Computed values

- orthorhombic C₁₀H₁₄O (Cmc2₁): r2SCAN+rVV10 first-neighbor distance r(C–H) 1.09 angstrom, first-neighbor distance r(C–O) 1.22 angstrom
- cubic AuZn (P2₁3): r2SCAN meta-GGA interband contribution to ε_2 at 0.5 eV 53, interband contribution to ε_2 at 0.75 eV 91, interband contribution to ε_2 at 1 eV 54, interband contribution to ε_2 at 1.25 eV 36, interband contribution to ε_2 at 1.5 eV 27, interband contribution to ε_2 at 2 eV 22
- monoclinic Y₂Ru₂Ge (C2/c): r2SCAN meta-GGA lightness (L*) 78, colour parameter a* 1, yellowness (b*) 0.00, C*_ab 1
- C18H24CuN2O12 (P-1): r2SCAN+rVV10 elastic stiffness C44 7.9 GPa, elastic stiffness C55 9.4 GPa, elastic stiffness C66 20.1 GPa, elastic stiffness C14 -3.7 GPa, elastic stiffness C15 -6.1 GPa, elastic stiffness C16 20.7 GPa
- orthorhombic CuAu₄Sn (Pmmm): r2SCAN meta-GGA E_form 0.02 eV/atom
- tetragonal CaGd₄ON₄ (I4/m): r2SCAN meta-GGA net spin moment 2.80 μB per atom
- YPt6Al (P4/mmm): r2SCAN meta-GGA interband contribution to ε_2 at 0.5 eV 23, interband contribution to ε_2 at 0.75 eV 31, interband contribution to ε_2 at 1 eV 34, interband contribution to ε_2 at 1.25 eV 35, interband contribution to ε_2 at 1.5 eV 29, interband contribution to ε_2 at 2 eV 26
- monoclinic MoP₂O₇ (P2₁): r2SCAN+U electron band mass 7.20 m_0
- monoclinic C₁₂H₁₃NOS (P2₁): r2SCAN+rVV10 shear modulus 5.1 GPa, Young's modulus 13.2 GPa, Poisson's ratio σ 0.29, crystal density 1.39 g/cc, bulk modulus B 9.9 GPa, universal elastic anisotropy (A_U) 1.2
- Ni9GaSb2 (P4/mmm): r2SCAN meta-GGA bulk elastic modulus 194 GPa
- Rb2Pu2O7 (Imma): r2SCAN meta-GGA first-neighbor distance r(Pu–O) 1.82 angstrom, first-neighbor distance r(Rb–O) 2.76 angstrom
- K2U2PuSe6 (C2/m): r2SCAN+rVV10 ⟨q_Bader⟩(K) 0.81 e, ⟨q_Bader⟩(U) 1.93 e, ⟨q_Bader⟩(Pu) 1.73 e, ⟨q_Bader⟩(Se) -1.20 e
- monoclinic Ag₂CuRhO₄ (P2/m): r2SCAN meta-GGA bulk elastic modulus 155 GPa
- rhombohedral K₂LiZn₃F₁₂ (R3̄m): HSE06 hybrid DFT calculated band gap E_g 0.00 eV
- hexagonal La₂Pd₆As₃ (P6̄2m): r2SCAN meta-GGA first-neighbor distance r(Pd–As) 2.48 angstrom, first-neighbor distance r(La–Pd) 3.08 angstrom
- orthorhombic La₄GeSiSe₂ (Imma): r2SCAN+rVV10 lightness (L*) 62, colour parameter a* 1, yellowness (b*) -3, C*_ab 3
- orthorhombic BaPb₂Te₃ (Immm): HSE06 hybrid DFT calculated direct band gap 1.93 eV, calculated band gap including spin-orbit coupling 0.91 eV, calculated lowest direct bandgap including spin-orbit interaction 1.01 eV
- orthorhombic Zr₄RhPt (Cmmm): r2SCAN meta-GGA density of states at the Fermi energy 0.61 per eV per atom
- tetragonal ScMgCu₄In₂ (P4/mmm): r2SCAN meta-GGA average volume per atom 15.9 Å3/atom
- orthorhombic NiZr₆N₄ (Cmcm): r2SCAN meta-GGA plasma energy 3.18 eV, √⟨v_F²⟩ 3.43 ×10⁵ m/s, ρ·λ 18.5 ×10⁻¹⁶ Ω m², smallest principal plasma frequency 2.49 eV, plasma frequency along the direction where it is highest 3.69 eV, product of resistivity and electron mean free path along the most favourable axis 14.1 ×10⁻¹⁶ Ω m²
- rhombohedral CaIn₂As₂O₇ (R32): r2SCAN meta-GGA electron band mass 1.00 m_0
- tetragonal NiCuSn (P4₂/mmc): r2SCAN meta-GGA lightness (L*) 73, colour parameter a* -1, yellowness (b*) -2, C*_ab 2
- La2IrSi3 (Fmmm): r2SCAN meta-GGA lightness (L*) 75, colour parameter a* -1, yellowness (b*) 2, C*_ab 2
- rhombohedral Ag₂NiCr₃Se₈ (R3̄m): r2SCAN meta-GGA (remark: metallic, and in good metals electrons carry most of the heat) ratio of bulk to shear moduli (K/G) 4.27, longitudinal sound velocity 4.03 km s⁻¹, v_t 1.71 km s⁻¹, mean sound velocity v_m 1.93 km s⁻¹, Debye temperature 207 K, minimum lattice thermal conductivity κ_min 0.54 W m-1 K-1